Simulation summary

compound	space group	case	method	remark	result
gas-phase electron–SnCl2 collision process yielding the SnCl⁺ fragment ion, a neutral Cl atom and 2 free electrons	-	-	ωB97M-V//ωB97X-D3(BJ)	not checked against measurements	E_th (thermochemical, 0 K) 11.07 eV
(001)-oriented SnF4 surface	-	reaction Sn(PMe3)* + PMe3(g) → Sn(PMe3)2* at a top Sn atom (originally bonded to 6 F), 1.65 nm² surface cell	r2SCAN+rVV10	not checked against measurements; a state may be metastable	ΔE of ligand uptake 0.24 eV
conversion of adsorbed Ni(tmeda)Cl2 and adsorbed AlCl3 to adsorbed Ni(tmeda)Cl and adsorbed AlCl4 on the Al/Ni termination of NiAl(110)	-	tmeda: tetramethylethylenediamine	r2SCAN+rVV10//rev-vdW-DF2	the same calculation in rev-vdW-DF2 missed its lab check; the path may rise further; a lower minimum lies just before the saddle; only an estimate, as no saddle converged; further bonds break past the saddle	E_TS − E_IS, with the reactants adsorbed separately as the initial state 0.45 eV
polar o-Hf0.5Zr0.5O2 with 12.5% of the cations replaced by Ce	-	σ = 0, Hf14Zr14Ce4O64 SQS (one configuration), monodomain, direction 1 = longest axis, direction 3 = +P defined from the fluorite structure	r2SCAN+rVV10	not checked against measurements	C11 363 GPa; C22 387 GPa; C33 377 GPa; C23 136 GPa; C13 120 GPa; C12 148 GPa
wurtzite Al0.67Sc0.33N alloyed with Y at 8.33% of the cation sites	-	(0001) monodomain film, in-plane biaxial strain +3%, a single quasi-random Al28Sc16Y4N48 configuration	r2SCAN	not checked against measurements	C11 257 GPa; C12 131 GPa; C13 126 GPa; C33 138 GPa; C44 117 GPa
a-Si3N4 slab terminated by NH2 (4.3 nm⁻²) and NH (4.3 nm⁻²)	-	reaction [C5H7O2]* + MoO2Br2 → Br* + [C5H7O2]MoO2Br at a full inhibitor layer of acetylacetone (enol) (bound by Hacac + NH2* → C5H7O2* + NH3; 3.4 per nm²), less one molecule per cell,, A = 1.16 nm², P = 10 Pa	transition-state theory on HSE06-D3(BJ)//r2SCAN+rVV10	not checked against measurements; its edge-sharing tetrahedra may be unusually reactive; one patch of a glass that a learned potential made; the slab has a lower form; with estimated vibrations	log10(k/s⁻¹) from the adsorbed state at 400 °C -7.2
gaseous BCl(NEtMe)	-	name: chloro(ethylmethylamido)boron	binary-encounter-Bethe (BEB) theory on Hartree-Fock orbitals with an ωB97M-V threshold	not checked against measurements	electron-impact total ionization cross section (TICS) at 50 eV 13.9 Å²; electron-impact total ionization cross section (TICS) at 70 eV 14.8 Å²; electron-impact total ionization cross section (TICS) at 100 eV 14.4 Å²; electron-impact total ionization cross section (TICS) at 200 eV 11.4 Å²; electron-impact total ionization cross section (TICS) at 500 eV 6.65 Å²; electron-impact total ionization cross section (TICS) at 1000 eV 4.02 Å²
wurtzite ZnO	P6_3mc, no. 186	Si_O	r2SCAN	-	Bader charge of the Si atom in charge state +4 2.39 e; Bader charge of the Si atom in charge state +2 2.12 e
outward diffusion of B at the Si-terminated CoSi2(111) surface	-	2.0 B atoms/nm², from its most stable site up to 2.58 Å deep to that on the surface	RPBE + harmonic transition-state theory on rescaled rev-vdW-DF2 geometries and vibrations	not checked against measurements; the thin clean slab is slightly more stable with its upper planes slid; metastable, as a structure with a displaced host atom lies over 1 eV lower	log₁₀ k (T = 200 °C, k in s⁻¹) 9.4; log₁₀ k (T = 300 °C, k in s⁻¹) 10.0; log₁₀ k (T = 400 °C, k in s⁻¹) 10.5
bare W(110)	-	reaction Ru(tmm)(CO)3 → C7H5O3Ru* + H* (by C-H scission; Ru(tmm)(CO)3 = tricarbonyl(trimethylenemethane)ruthenium) at a full inhibitor layer of (dimethylamino)trimethylsilane (bound by SiMe3(NMe2) → SiC5H14N* + ½ H2; 2.0 per nm²), less one molecule per cell,, 1.48 nm² cell	r2SCAN+rVV10	-	Bader partial charge on the reacting C atom in the transition-state structure -0.62 e; Bader partial charge on the reacting H atom in the transition-state structure -0.16 e
an interstitial O2 molecule in amorphous In-Ga-Zn oxide (In:Ga:Zn = 5:1:3)	-	at a site beside a void where it rests at charge 0 as a triplet O2 molecule, with O bonded to Zn at 2.47 Å, In at 2.64 Å, and O bonded to Zn at 2.40 Å	HISS	a learned potential made the glass; not checked against measurements, and a related check on crystals missed; one site in one model	(0/2-) CTL below the CBM 1.17 eV
N2H4(ads) → 2 NH2(ads) on Rh(111) with 4.0 preadsorbed Cl atoms per nm²	-	surface cell area 1.01 nm²	harmonic transition-state theory on optB88-vdW//rev-vdW-DF2	the same calculation in rev-vdW-DF2 missed its lab check on clean surfaces' barriers	log10(k_f/s⁻¹) at 200 °C 9.7; log10(k_f/s⁻¹) at 300 °C 10.4; log10(k_f/s⁻¹) at 400 °C 10.8; log10 k_b (s⁻¹ per site, unit coverages) at 300 °C 0.9
breithauptite (NiSb)	P6_3/mmc, no. 194	relaxed using the r2SCAN functional	PBEsol	-	mean Fermi velocity v_F 7.84 ×10⁵ m/s
cleavage of the Si–Si bond in the Si cluster model Si(SiH3)2(OH)-SiH3 by aqueous HF2⁻	-	with 6 extra explicit water molecules and 1 M etchant, via an associative route other than the lowest route identified	r2SCAN-D4/SMD//B3LYP-D4	this method missed its lab check	activation free energy at 25 °C (largest rise from the reactants or any earlier minimum) 80.8 kJ/mol
Al(N(CH3)3)* → Al* + N(CH3)3* on the Mo(110) surface	-	-	rev-vdW-DF2	this method puts whole depositions too far uphill	reaction energy with each species adsorbed separately 0.26 eV
gas-phase reaction [InMe2(OiPr)]2 → 2 InMe2(OiPr)	-	-	ωB97M-V//PBE0-D3(BJ)	not checked against measurements	ΔH_diss(298 K) 217.4 kJ/mol; reaction Gibbs free energy at 298 K and 1 bar 151 kJ/mol; reaction Gibbs free energy at 500 K and 1 bar 105 kJ/mol; reaction Gibbs free energy at 700 K and 1 bar 60 kJ/mol
SiO2-capped Si0.75Ge0.25(001) pseudomorphically strained to silicon	-	O vacancy (charge 0; 2.7 Å into the amorphous SiO2 from the interface; nearest its centre are Si at 1.2 Å, Si at 1.5 Å and O at 2.1 Å) in a stack	PBEsol on HSE06 geometries	atoms' shifts narrowly missed their lab check; one small model of the interface; the alloy is an ordered stand-in	initial-state Si 2p XPS shift produced by the defect at a single atomic site 1.2 Å from its center -0.13 eV; initial-state Si 2p XPS shift produced by the defect at a single atomic site 1.5 Å from its center -0.18 eV; initial-state O 1s XPS shift produced by the defect at a single atomic site 2.1 Å from its center 0.05 eV; change in O 1s binding energy on introducing the defect (initial-state model, single atom, lower in value of 2 kinds of site 2.4 Å from the defect centre) 0.04 eV; defect-induced O 1s core-level binding energy shift (initial-state approximation, single atom at 2.4 Å from the defect centre, higher-valued of 2 groups there) 0.10 eV; initial-state O 1s XPS shift produced by the defect at a single atomic site 2.5 Å from its center -0.05 eV
gaseous Y(OMe)2⁺	-	singlet, cation of: dimethoxoyttrium	ωB97X-D3(BJ)	-	zero point energy (ZPE) 2.277 eV
cleavage of the MoO2(OH)–OH bond in gas-phase MoO2(OH)2	-	-	CCSD(T)//ωB97X-D3(BJ)	not checked against measurements; some of this molecule's thresholds have a large triples correction	0 K bond dissociation energy 4.61 eV
gaseous C2F5CN⁺	-	doublet, much stretched, cation of: pentafluoropropionitrile	ωB97X-D3(BJ)	DFT may falsely share the charge between the ion's pieces	shortest C–F interatomic distance 1.273 Å; shortest C-C distance 1.429 Å; shortest C–N interatomic distance 1.152 Å
the reactant complex of the gas-phase oxidative addition Ru(C6H6) + SiH2Cl2 → Ru(SiH2Cl)(C6H6)Cl	-	triplet	ωB97M-V//ωB97X-D3(BJ) (ωB97X-V for some structures)	not checked against measurements	H(298 K) − ΣH(free reactants, 298 K) -10.6 kJ/mol
3C-SiC	F-43m, no. 216	H_C, q = +1, H displaced from the lattice site on relaxation, similar to a vacancy–interstitial complex, without phonon–carrier scattering	r2SCAN + T-matrix and Boltzmann transport	this method missed its lab check on dopants that give free carriers; the defect's scattering is probably a little low; may not be converged in the phonon mesh; rough, as it's largely extrapolated to long waves	lattice thermal conductivity at 300 K for a defect concentration of 1 × 10²¹ cm⁻³ 65.0 W/mK
scission of surface-bound CHCCCH2CHC into surface-bound CCHCH2CC and CH on Ir(111)	-	-	optB88-vdW//rev-vdW-DF2	the same calculation in rev-vdW-DF2 missed its lab check	activation energy (E_a) relative to the adsorbed reactant state 1.25 eV
gaseous SnHI3	-	name: hydridotriiodotin	ωB97M-V//ωB97X-D3(BJ)	-	I-centred 5p character of the orbital holding the additional electron in the structurally relaxed anion 53 %; Sn-centred 5s character of the orbital holding the additional electron in the structurally relaxed anion 26 %; Sn-centred 5p character of the orbital holding the additional electron in the structurally relaxed anion 15 %; r_rms of the extra electron's orbital in the relaxed anion 2.8 Å
Ru	P6_3/mmc, no. 194	under [2-1-10] uniaxial tensile stress	r2SCAN	-	deformation energy ΔE at 13.8% strain in tension 242.3 meV atom⁻¹; deformation energy ΔE at 15% strain in tension 271.1 meV atom⁻¹
wurtzite GaN alloyed with Sc at 25% of the cation sites	-	(0001) film, biaxial strain ε = -3%, one quasi-random cation arrangement in a Ga36Sc12N48 cell	r2SCAN+rVV10	-	average Bader charge of Ga 1.66 e; average Bader charge of Sc 1.88 e; average Bader charge of N -1.71 e
amorphous InGaZnO_x (In/Ga/Zn molar ratio 4/2/3)	-	Zn atom (neighbours O at 1.91, 1.96, 1.99 and 2.02 Å; nearest metal Zn at 3.07 Å; 2.67 Å from the defect) at interstitial H (charge +1; as a hydroxyl; nearest metals Zn at 2.5 Å, Zn at 2.7 Å, Zn at 2.8 Å, In at 2.9 Å and Ga at 3.6 Å)	LAK on r2SCAN geometries	such values missed their lab check; a learned potential made the glass	C_Q(⁶⁷Zn) 27.8 MHz; electric-field-gradient (EFG) asymmetry η 0.29
Br⁻ production by DEA to gas-phase GaBr2I with GaBrI as the neutral fragment	-	-	CCSD(T)//ωB97X-D3(BJ)	not checked against measurements	E_th (thermochemical, 0 K) 0.21 eV
clean Si(001)-2×1, calculated in a cell of four dimers	-	reaction Si2H6(g) → SiH3* + SiH3* (dissociative adsorption; the two halves go to facing atoms of two dimer rows) at whichever two nearby dimer atoms give the lowest path (bare Si and bare Si), 1.18 nm² surface cell	rev-vdW-DF2//r2SCAN+rVV10	r2SCAN+rVV10 missed its lab check on barriers; a spin crossing wasn't calculated; a state with two lone dangling bonds may have a lower, spin-polarized form; its electronic state is in doubt	activation energy of the reverse reaction 1.72 eV
α-quartz SiO2	P3221	Tc on Si's site, in its lowest form at each charge	HSE06	the supercell may bias an open shell's anisotropy; not checked against measurements	formation energy change ΔE_form at the VBM for defect charge +1 and a -1.5% hydrostatic change in cell volume 13 meV; formation energy change ΔE_form at the VBM for defect charge +1 and a +1.5% hydrostatic change in cell volume -8 meV; ΔE_form (-2% biaxial strain, (001) plane, q = +1, E_F at VBM) 11 meV; ΔE_form (+2% biaxial strain, (001) plane, q = +1, E_F at VBM) 8 meV; change in defect formation energy at -1% strain under uniaxial stress along [100] for charge state +1, most favorable orientation, Fermi level at the VBM -12 meV; change in defect formation energy at +1% strain under uniaxial stress along [100] for charge state +1, most favorable orientation, Fermi level at the VBM 1 meV
ferroelectric ZrO2 (space group Pca2_1) with yttrium on 12.5% of the cation sites filling contiguous a-normal cation layers in succession and compensated by vacancies on 3.12% of the oxygen sites	-	Zr28Y4O62 cell at zero stress, coherent polarization reversal along the Pbcm pathway, O ions moving across the cation planes	PBEsol	the same calculation in r2SCAN+rVV10 missed its lab check; the polar phase is strongly distorted; includes an atom's hop to another site; real films switch at far lower fields	intrinsic coercive field from max. dE/dP along the path, forward switching 18.1 MV/cm; intrinsic coercive field from the maximum slope of the switching path, backward 16.2 MV/cm
clean TiN(100) surface	-	reaction Ru(EtCp)(dmpd) → Ru(EtCp)* + dmpd* (Ru(EtCp)(dmpd) = (2,4-dimethylpentadienyl)(ethylcyclopentadienyl)ruthenium) at a full inhibitor layer of aniline (bound by aniline → C6H6N* + ½ H2; 4.5 per nm²), A = 1.78 nm², P = 10 Pa	transition-state theory on r2SCAN+rVV10	not checked against measurements; a surface atom is drawn up, over an unknown barrier; from a constrained structure, not a true saddle; its electronic state is in doubt; with estimated vibrations	log₁₀ of the Arrhenius prefactor for the surface reaction starting from the adsorbed state, in s⁻¹, at 250 °C 13.6; log10(k/s⁻¹) from the adsorbed state at 250 °C -47.5